| crystal | space group | case | functional | result |
|---|---|---|---|---|
| TiNb2AlC2 | P3m1, no. 156 | - | PBEsol | lowest optical phonon at the zone centre (negative if imaginary) 70.40 cm⁻¹; resistivity from phonons at 300 K (in the basal plane) 25.05 μΩ cm; resistivity from phonons at 300 K (along c) 93.17 μΩ cm; electron-phonon coupling constant λ 0.292; electrons' mean free path at 300 K 6.931 nm |
| TaTiC | Cm | on the lattice of TaVC | r²SCAN | resistivity at 300 K 99.9 μΩ cm |